Hf5Pd3 (P4/mmm), cell parameters taken from Hf5Ni3 by DFT-PBEsol -> minimum optical phonon frequency ω_min at the Γ point (imaginary modes negative) 53.00 cm-1
PtTaZr (P4/nmm) by EAM (force field) (remark: doubtful: it relaxed to a cell whose proportions differ from the given one's by over 8%) -> minimum optical phonon frequency ω_min at the Γ point (imaginary modes negative) 64.51 cm-1
K4Na2PAs (P-6m2), on the lattice of K4Na2PSb by DFT-HSE06 -> minimum optical phonon frequency ω_min at the Γ point (imaginary modes negative) 59.62 cm-1
AsBaRu (P4/nmm) by DFT-HSE06 -> minimum optical phonon frequency ω_min at the Γ point (imaginary modes negative) 63.01 cm-1
GeMgO6Sc2 (P-3m1), biaxially strained by +1.6% in the (0001) plane by LDA+SOC -> minimum optical phonon frequency ω_min at the Γ point (imaginary modes negative) 66.85 cm-1
CuAu-ordered CuInS2 (P-4m2) by SOGGA -> minimum optical phonon frequency ω_min at the Γ point (imaginary modes negative) 61.74 cm-1
AgNi4 (R-3m), cell parameters taken from Pd4Ag by EAM (force field) -> minimum optical phonon frequency ω_min at the Γ point (imaginary modes negative) 28.48 cm-1
Ir2VZn (P4/mmm), P = 4 GPa by DFT-r2SCAN -> minimum optical phonon frequency ω_min at the Γ point (imaginary modes negative) 89.80 cm-1
CNTa2 (P3m1), -3% (0001) biaxial strain, out-of-plane dimension fixed by DFT-PBEsol -> minimum optical phonon frequency ω_min at the Γ point (imaginary modes negative) 62.63 cm-1
BrCs2I3Sn (Immm) by DFT-r2SCAN -> minimum optical phonon frequency ω_min at the Γ point (imaginary modes negative) 20.01 cm-1
LiPdRhZn (F-43m) by DFT-PBEsol -> minimum optical phonon frequency ω_min at the Γ point (imaginary modes negative) 159.5 cm-1
K2NaIrF6 (Fm-3m) by DFT-PBEsol -> minimum optical phonon frequency ω_min at the Γ point (imaginary modes negative) -64.21 cm-1
Ba2O4Y (I4/mmm) by DFT-PBEsol -> minimum optical phonon frequency ω_min at the Γ point (imaginary modes negative) 28.91 cm-1
BiIn4Sb3 (Amm2) by SOGGA -> minimum optical phonon frequency ω_min at the Γ point (imaginary modes negative) 27.22 cm-1
Hf2SSe5Sn (P3m1), uniaxial [11-20] strain of +2.4%, laterally clamped by r2SCAN+D3(BJ) -> minimum optical phonon frequency ω_min at the Γ point (imaginary modes negative) 16.63 cm-1
BCaCu (P-6m2) by PET-OMat-S (machine-learned potential) -> minimum optical phonon frequency ω_min at the Γ point (imaginary modes negative) 159.3 cm-1
In2Te4Zn (P-42m) by DFT-PBEsol -> minimum optical phonon frequency ω_min at the Γ point (imaginary modes negative) 41.72 cm-1
Ag3PdZn4 (P4/mmm) by DFT-r2SCAN -> minimum optical phonon frequency ω_min at the Γ point (imaginary modes negative) 61.88 cm-1
AgF8ScSr2 (I4/mmm) by DFT-PBEsol -> minimum optical phonon frequency ω_min at the Γ point (imaginary modes negative) -78.32 cm-1, average high-frequency dielectric constant 2.651, isotropically averaged refractive index n(λ → ∞) 1.628, Δn (ne − no) -0.026
orthorhombic B2Ru, biaxially strained by -1% in the (100) plane by HISS -> minimum optical phonon frequency ω_min at the Γ point (imaginary modes negative) 166.7 cm-1
AlSb3Nb4O16 (P1) by DFT-HSE06 (remark: doubtful: the cell isn't fully relaxed) -> minimum optical phonon frequency ω_min at the Γ point (imaginary modes negative) 44.75 cm-1
AgF2 (P21/c), +0.5% biaxial strain in the (001) plane by DFT-HSE06 -> minimum optical phonon frequency ω_min at the Γ point (imaginary modes negative) -388.1 cm-1
PdNi2Ga (P4/mmm), +1.6% biaxial strain in the (110) plane, other dimensions held by DFT-PBEsol -> minimum optical phonon frequency ω_min at the Γ point (imaginary modes negative) 113.4 cm-1
Al3GaC2O2 (Fmm2) by DFT-r2SCAN -> minimum optical phonon frequency ω_min at the Γ point (imaginary modes negative) 166.1 cm-1, average high-frequency dielectric constant 5.218, isotropically averaged refractive index n(λ → ∞) 2.284
IrMn (Cmmm) by MACE-MPA-0 (machine-learned potential) (remark: not the ground state) -> minimum optical phonon frequency ω_min at the Γ point (imaginary modes negative) 49.91 cm-1
Cu2HfRb2S4 (C222) by DFT-HSE06 -> minimum optical phonon frequency ω_min at the Γ point (imaginary modes negative) 41.80 cm-1
Ba2YSbO6 (Fm-3m), on the lattice of Ba2ScSbO6 by DFT-PBEsol -> minimum optical phonon frequency ω_min at the Γ point (imaginary modes negative) -88.47 cm-1
BrCl2Tl (Cm), P = 1.5 GPa by rVV10 -> minimum optical phonon frequency ω_min at the Γ point (imaginary modes negative) 32.66 cm-1
Nb2O5 (Pmmn) by rVV10 -> minimum optical phonon frequency ω_min at the Γ point (imaginary modes negative) 37.40 cm-1
GaInNa2Se4 (I-4) by PET-OMAD-S (machine-learned potential) -> minimum optical phonon frequency ω_min at the Γ point (imaginary modes negative) 44.99 cm-1
SrPbSSe (P4/mmm) by DFT-r2SCAN -> minimum optical phonon frequency ω_min at the Γ point (imaginary modes negative) -61.89 cm-1
Li2MgSe4Sn (I-4) by SevenNet-l3i5 (machine-learned potential) -> minimum optical phonon frequency ω_min at the Γ point (imaginary modes negative) 68.16 cm-1